Computed values

- interstitial H near SiO2 on Si-strained Si0.5Ge0.5(001), 1.1 Å from interface 2 in a-SiO2, bonded to 1 O for q = +1 and to 1 Si for q = -1: TASK (remark: one site in one model; shallow levels aren't counted; its rebonding leaves an atom further out short of a bond) stable charge with the Fermi level at the VBM of Si0.5Ge0.5 0.00 e, stable charge with the Fermi level at the CBM of Si0.5Ge0.5 -1 e